Computed values

When YHTe (P-6m2) is calculated with r2SCAN, the valence-band separation Ev1 − Ev2 is 0.40 eV. We ran r2SCAN on Ti3Cr8Al intermetallic (R3m) and found that its cell volume per atom is 13 Å3/atom. We ran r2SCAN on La4PtGa12 intermetallic (Im-3m) and found that its cell volume per atom is 21 Å3/atom. We ran r2SCAN on calcium rhodium phosphide (Ca3Rh2P3) (Cmcm) and found that its Ca 3d PDOS at EF (states/eV/Ca atom) is 0.18, its Rh 4d PDOS at EF (states/eV/Rh atom) is 0.57 and its P 3p PDOS at EF (states/eV/P atom) is 0.28. We ran r2SCAN+rVV10 on Rb2ZrTeS2 (Cmcm) and found that its calculated Eg (direct) is 1.51 eV and its calculated fundamental gap including spin–orbit effects is 1.47 eV. When Ca4RuIn intermetallic (C2/c) is calculated with r2SCAN, the CIELAB lightness L* is 78, the CIELAB a* is 3, the b* is 2 and the C* is 3. We ran r2SCAN on strontium zinc indium germanide (Sr2Zn4In3Ge) (P-4m2) and found that its cell volume per atom is 23 Å3/atom. We ran r2SCAN on Cu6GaO8Br (Fm-3m) and found that its Br 4p orbital occupancy per atom is 5.7, its VBM-referenced center of mass of the occupied Br 4p partial DOS is -2.47 eV, its O 2p orbital occupancy per atom is 5.0 and its VBM-referenced center of mass of the occupied O 2p partial DOS is -4.41 eV.